Calculated properties

Compound, Symmetry, System, Theory, Remark, Result
InGaZnO4, P2/m, "S on O's site, with its cations ordered, on the O site with 2 Ga + 2 Zn neighbours at a mean 2.03 Å, net spin 1 μB at charge +1 and 0 μB at charge 0, in a metastable form at charge 0", DFT (r2SCAN), one charge is never the lowest (negative U); this method missed its lab check, (1+/0) thermodynamic transition level above the valence band edge 0.22 eV; (1+/0) thermodynamic transition level below the conduction band edge 1.57 eV
amorphous In-Ga-Zn-O (In:Ga:Zn = 1:1:4), -, "O atom (neighbours Zn at 1.93 Å (which has 2 O), Zn at 2.05 Å (4 O), In at 2.14 Å (5 O), In at 2.15 Å (5 O); 3.14 Å from the defect) at an O vacancy (charge 0; the missing O was bonded to 1 In and 3 Zn; nearest metals Zn at 1.5 Å, Zn at 1.7 Å, Zn at 1.8 Å, In at 2.3 Å and Zn at 3.3 Å), smeared by 1 eV, energy axis anchored to the peak position measured for ZnO", LAK with a full core hole on r2SCAN geometries, such values missed their lab check; a learned potential made the glass, "E_onset (O K-edge, σ = 0.25 Mb) 531.48 eV; O K-edge XAS centroid (528–548 eV) 538.69 eV; O K-edge XAS peak position (1st of 3 peaks) 533.6 eV; E_peak (O K-edge XAS, 2nd of 3 peaks) 538.5 eV; O K-edge absorption peak energy (3rd of 3 peaks) 545.5 eV"
gaseous NH2Cl, -, name: chloroamine, ωB97M-V//ωB97X-D3(BJ), -, Cl 3p component of the MO emptied upon vertical ionization 48 %; N 2p component of the MO emptied upon vertical ionization 45 %; N 2s component of the MO emptied upon vertical ionization 5 %; rms radius of the orbital vacated by ionization without geometry relaxation 1.4 Å
CaF2-type CoSi2, -, Ga on the Si site (Ga_Si), DFT (r2SCAN), not checked against measurements, "one third of the trace of the isotropic elastic dipole tensor, Tr(P)/3 (positive if the defect expands the lattice) 4.1 eV"